{"compound": "α-cristobalite SiO2(101) with 4.9 single silanols per nm²", "system": "reaction O-SiH(NMe2)2* + OH → O-Si(NMe2)2(OH)* + H (ligand's substitution by a radical; following O-H* + SiH(NMe2)3 → O-SiH(NMe2)2* + HNMe2; the grafted Si is bonded to one O of the surface), 1.63 nm² cell", "method": "RPBE//r²SCAN+rVV10", "remark": "not checked against measurements; the surface has already gained unpaired spins", "adsorption energy before reaction (negative if bound) [eV]": -1.22}
{"compound": "hexagonal WC", "space_group": "P-6m2", "method": "PBEsol + Boltzmann transport", "remark": "the same calculation in r2SCAN missed its lab check", "electron mean free path at 295 K, as ρλ over the phonon-limited resistivity (along a) [nm]": 21.9, "electron mean free path at 295 K, as ρλ over the phonon-limited resistivity (along c) [nm]": 25.4, "current-weighted electron mean free path at 295 K (along a) [nm]": 24.7, "current-weighted electron mean free path at 295 K (along c) [nm]": 27.8}
{"compound": "low-density a-InGaZnO₄ model with ρ = 5.24 g·cm⁻³", "system": "O atom (neighbours Ga at 1.82 Å (which has 3 O), Zn at 1.89 Å (4 O), Zn at 1.94 Å (4 O); 2.87 Å from the defect) at interstitial H (charge -1; as H on metal; nearest metals Ga at 1.6 Å, Zn at 3.1 Å, Zn at 3.2 Å, Ga at 3.2 Å and Zn at 3.3 Å)", "method": "r²SCAN ΔSCF", "remark": "not checked against measurements; a learned potential made the glass; usually not the lowest form at this charge; without the cell's charged background, about 0.2 eV higher per unit of positive charge", "core-level O 1s binding-energy shift (relative to its element's mean in the defect-free film) [eV]": -0.62}
{"compound": "gaseous CoOF2", "system": "name: difluorooxocobalt", "method": "r²SCAN-D4//ωB97X-D3(BJ)", "remark": "not checked against measurements; the double hybrid and the other functionals disagree", "vertical ionization energy [eV]": 11.98}
{"compound": "an adlayer of CH2CHCHCH2 on Rh(211)", "system": "1.07 nm² cell", "method": "rev-vdW-DF2", "remark": "at best metastable in rev-vdW-DF2; a forced packing, past saturation", "work function (4.7 per nm²) [eV]": 3.93, "mean Bader charge per adsorbate (4.7 per nm²) [e]": -0.24}
{"compound": "isolated K⁰–Ta⁰ atom pair", "system": "lowest-energy electronic solution found, head-on encounter, energy as ECM", "method": "scalar-relativistic PBE0", "remark": "not checked against measurements", "distance of closest approach (at 300 eV) [Å]": 0.839, "distance of closest approach (at 1000 eV) [Å]": 0.602, "distance of closest approach (at 3000 eV) [Å]": 0.4278}
{"compound": "zircon-type O₄SiZr", "system": "gadolinium-on-silicon substitution", "method": "r²SCAN with HSE06 band edges", "remark": "a further charge may be stable; this method missed its lab check", "lowest stable charge [e]": -1}
{"compound": "amorphous indium zinc oxide with an atomic In:Zn ratio of 1:3", "system": "Zn atom (bonded to 4 O; 3.88 Å from the defect) (the lower in coupling of 2 such) at an O vacancy (charge 0; the missing O was bonded to 1 In and 3 Zn; nearest metals Zn at 1.4 Å, Zn at 1.8 Å, In at 2.0 Å, Zn at 2.5 Å and Zn at 3.1 Å)", "method": "HSE06 on r²SCAN geometries", "remark": "such values missed their lab check; a learned potential made the glass; the structure isn't a minimum in HSE06", "quadrupole coupling C_Q of ⁶⁷Zn [MHz]": -22.6}
{"compound": "amorphous HfF₄", "system": "reaction Hf* + 4 F* + NH3(g) → Hf vacancy + HfF4(NH3)(g) at a top Hf atom (originally bonded to 6 F), surface area of 1.39 nm² per cell", "method": "ωB97M-V//r²SCAN+rVV10", "remark": "not checked against measurements; one site of one small amorphous model", "overall reaction energy per atom removed [eV]": 1.94}
{"compound": "reaction Ru(PhEt)(chd)* + O* → Ru(chd)* + cyclo[C(CH2CH3)(O)CHCHCHCHCH]* on Ru(0001) precovered with 7.5 O per nm²", "system": "1.59 nm² cell, PhEt: ethylbenzene, chd: 1,3-cyclohexadiene", "method": "RPBE//rev-vdW-DF2", "remark": "the clean surface's value is doubtful; only an estimate, as no saddle converged; the clean surface's cell may differ in width; it binds differently on the clean surface", "energy of the transition state less that on the clean surface, both relative to the gas [eV]": 1.29}
{"compound": "XeF₂ adsorbate on the clean (110) surface of tungsten", "system": "coverage 0.88 per nm², reacted: split into Xe (on W) and 2 × F (on W), 2 Xe-F bonds opened", "method": "rev-vdW-DF2", "shortest bond from adsorbate F to surface W [Å]": 2.14}
{"compound": "gas-phase dissociation GeH2(NCMe)⁺ → GeH(NCMe) + H⁺", "system": "NCMe: acetonitrile", "method": "ωB97M-V//ωB97X-D3(BJ)", "remark": "not checked against measurements", "dissociation energy at 0 K [eV]": 9.28}